Simulation summary

Formula, Symmetry, Case, Method, Result
SmFe2Co2B, Cmm2, face: (0 0 1), "a learned potential, on slabs that it relaxed and DFT didn't", "mean surface energy of the equilibrium shape, from slabs that a learned potential relaxed and DFT didn't 2.36 J/m²; share of the equilibrium shape on its main form of face, from slabs that a learned potential relaxed and DFT didn't 24 %; flatness of the equilibrium shape, from slabs that a learned potential relaxed and DFT didn't 1; elongation of the equilibrium shape, from slabs that a learned potential relaxed and DFT didn't 1.005; sphericity of the equilibrium shape, from slabs that a learned potential relaxed and DFT didn't 0.98; share of the equilibrium shape on {001}, from slabs that a learned potential relaxed and DFT didn't 7 %"
NbHfC, Pnma, -, "a learned potential, on slabs that it relaxed and DFT didn't", "mean surface energy of the equilibrium shape, from slabs that a learned potential relaxed and DFT didn't 2.88 J/m²; share of the equilibrium shape on its main form of face, from slabs that a learned potential relaxed and DFT didn't 26 %; flatness of the equilibrium shape, from slabs that a learned potential relaxed and DFT didn't 1.111; elongation of the equilibrium shape, from slabs that a learned potential relaxed and DFT didn't 1.01; sphericity of the equilibrium shape, from slabs that a learned potential relaxed and DFT didn't 0.96"
trirutile V₂LiF₆, -, -, "a learned potential, on slabs that it relaxed and DFT didn't", "mean surface energy of the equilibrium shape, from slabs that a learned potential relaxed and DFT didn't 0.75 J/m²; share of the equilibrium shape on its main form of face, from slabs that a learned potential relaxed and DFT didn't 58 %; flatness of the equilibrium shape, from slabs that a learned potential relaxed and DFT didn't 1; elongation of the equilibrium shape, from slabs that a learned potential relaxed and DFT didn't 1.44; sphericity of the equilibrium shape, from slabs that a learned potential relaxed and DFT didn't 0.88"
CaZn7O8, P3m1, -, "a learned potential, on slabs that it relaxed and DFT didn't", "mean surface energy of the equilibrium shape, from slabs that a learned potential relaxed and DFT didn't 1.22 J/m²; share of the equilibrium shape on its main form of face, from slabs that a learned potential relaxed and DFT didn't 31 %; flatness of the equilibrium shape, from slabs that a learned potential relaxed and DFT didn't 1; elongation of the equilibrium shape, from slabs that a learned potential relaxed and DFT didn't 1.551; sphericity of the equilibrium shape, from slabs that a learned potential relaxed and DFT didn't 0.93"
Zn₅Fe₂, P3m1, -, "a learned potential, on slabs that it relaxed and DFT didn't", "mean surface energy of the equilibrium shape, from slabs that a learned potential relaxed and DFT didn't 1.45 J/m²; share of the equilibrium shape on its main form of face, from slabs that a learned potential relaxed and DFT didn't 41 %; flatness of the equilibrium shape, from slabs that a learned potential relaxed and DFT didn't 1.025; elongation of the equilibrium shape, from slabs that a learned potential relaxed and DFT didn't 1; sphericity of the equilibrium shape, from slabs that a learned potential relaxed and DFT didn't 0.94"
Ga₂MgGeN₄, Pmn2₁, -, "a learned potential, on slabs that it relaxed and DFT didn't", "mean surface energy of the equilibrium shape, from slabs that a learned potential relaxed and DFT didn't 2.24 J/m²; share of the equilibrium shape on its main form of face, from slabs that a learned potential relaxed and DFT didn't 35 %; flatness of the equilibrium shape, from slabs that a learned potential relaxed and DFT didn't 1.02; elongation of the equilibrium shape, from slabs that a learned potential relaxed and DFT didn't 1.4; sphericity of the equilibrium shape, from slabs that a learned potential relaxed and DFT didn't 0.919"
Ti₂MnMgO₆, R3, -, "a learned potential, on slabs that it relaxed and DFT didn't", "mean surface energy of the equilibrium shape, from slabs that a learned potential relaxed and DFT didn't 1.34 J/m²; share of the equilibrium shape on its main form of face, from slabs that a learned potential relaxed and DFT didn't 37 %; flatness of the equilibrium shape, from slabs that a learned potential relaxed and DFT didn't 1.33; elongation of the equilibrium shape, from slabs that a learned potential relaxed and DFT didn't 1; sphericity of the equilibrium shape, from slabs that a learned potential relaxed and DFT didn't 0.94"
Ti₂Na₂Sb₂O, I4/mmm, -, "a learned potential, on slabs that it relaxed and DFT didn't", "mean surface energy of the equilibrium shape, from slabs that a learned potential relaxed and DFT didn't 0.557 J/m²; share of the equilibrium shape on its main form of face, from slabs that a learned potential relaxed and DFT didn't 55 %; flatness of the equilibrium shape, from slabs that a learned potential relaxed and DFT didn't 2.71; elongation of the equilibrium shape, from slabs that a learned potential relaxed and DFT didn't 1; sphericity of the equilibrium shape, from slabs that a learned potential relaxed and DFT didn't 0.79"
Ba₂LaCu₃O₇ (La-123), Pmmm, -, "a learned potential, on slabs that it relaxed and DFT didn't", "mean surface energy of the equilibrium shape, from slabs that a learned potential relaxed and DFT didn't 1.064 J/m²; share of the equilibrium shape on its main form of face, from slabs that a learned potential relaxed and DFT didn't 44 %; flatness of the equilibrium shape, from slabs that a learned potential relaxed and DFT didn't 1.02; elongation of the equilibrium shape, from slabs that a learned potential relaxed and DFT didn't 1.06; sphericity of the equilibrium shape, from slabs that a learned potential relaxed and DFT didn't 0.95"
CdAg₂GeTe₃Se, Cm, -, "a learned potential, on slabs that it relaxed and DFT didn't", "mean surface energy of the equilibrium shape, from slabs that a learned potential relaxed and DFT didn't 0.42 J/m²; share of the equilibrium shape on its main form of face, from slabs that a learned potential relaxed and DFT didn't 22 %; flatness of the equilibrium shape, from slabs that a learned potential relaxed and DFT didn't 1.241; elongation of the equilibrium shape, from slabs that a learned potential relaxed and DFT didn't 1.05; sphericity of the equilibrium shape, from slabs that a learned potential relaxed and DFT didn't 0.95"
Sn₄TiO₁₀, P-1, -, "a learned potential, on slabs that it relaxed and DFT didn't", "mean surface energy of the equilibrium shape, from slabs that a learned potential relaxed and DFT didn't 1.55 J/m²; share of the equilibrium shape on its main form of face, from slabs that a learned potential relaxed and DFT didn't 24 %; flatness of the equilibrium shape, from slabs that a learned potential relaxed and DFT didn't 1.11; elongation of the equilibrium shape, from slabs that a learned potential relaxed and DFT didn't 1.25; sphericity of the equilibrium shape, from slabs that a learned potential relaxed and DFT didn't 0.92"
Zr2O, P312, -, "a learned potential, on slabs that it relaxed and DFT didn't", "mean surface energy of the equilibrium shape, from slabs that a learned potential relaxed and DFT didn't 2.02 J/m²; share of the equilibrium shape on its main form of face, from slabs that a learned potential relaxed and DFT didn't 36 %; flatness of the equilibrium shape, from slabs that a learned potential relaxed and DFT didn't 1.03; elongation of the equilibrium shape, from slabs that a learned potential relaxed and DFT didn't 1; sphericity of the equilibrium shape, from slabs that a learned potential relaxed and DFT didn't 0.95"
ZnSrOSe, P6₃mc, -, "a learned potential, on slabs that it relaxed and DFT didn't", "mean surface energy of the equilibrium shape, from slabs that a learned potential relaxed and DFT didn't 0.73 J/m²; share of the equilibrium shape on its main form of face, from slabs that a learned potential relaxed and DFT didn't 63 %; flatness of the equilibrium shape, from slabs that a learned potential relaxed and DFT didn't 1; elongation of the equilibrium shape, from slabs that a learned potential relaxed and DFT didn't 1.64; sphericity of the equilibrium shape, from slabs that a learned potential relaxed and DFT didn't 0.90"
Cu₅LaSi₃, Cmcm, -, "a learned potential, on slabs that it relaxed and DFT didn't", "mean surface energy of the equilibrium shape, from slabs that a learned potential relaxed and DFT didn't 1.603 J/m²; share of the equilibrium shape on its main form of face, from slabs that a learned potential relaxed and DFT didn't 21 %; flatness of the equilibrium shape, from slabs that a learned potential relaxed and DFT didn't 1.03; elongation of the equilibrium shape, from slabs that a learned potential relaxed and DFT didn't 1; sphericity of the equilibrium shape, from slabs that a learned potential relaxed and DFT didn't 0.98"
Ba2Ni5Ge4, C2/m, -, "a learned potential, on slabs that it relaxed and DFT didn't", "mean surface energy of the equilibrium shape, from slabs that a learned potential relaxed and DFT didn't 0.98 J/m²; share of the equilibrium shape on its main form of face, from slabs that a learned potential relaxed and DFT didn't 40 %; flatness of the equilibrium shape, from slabs that a learned potential relaxed and DFT didn't 1.67; elongation of the equilibrium shape, from slabs that a learned potential relaxed and DFT didn't 1.05; sphericity of the equilibrium shape, from slabs that a learned potential relaxed and DFT didn't 0.88"
RbB₃O₅ (rubidium triborate), P2₁2₁2₁, -, "a learned potential, on slabs that it relaxed and DFT didn't", "mean surface energy of the equilibrium shape, from slabs that a learned potential relaxed and DFT didn't 0.56 J/m²; share of the equilibrium shape on its main form of face, from slabs that a learned potential relaxed and DFT didn't 30 %; flatness of the equilibrium shape, from slabs that a learned potential relaxed and DFT didn't 2.28; elongation of the equilibrium shape, from slabs that a learned potential relaxed and DFT didn't 1.23; sphericity of the equilibrium shape, from slabs that a learned potential relaxed and DFT didn't 0.79"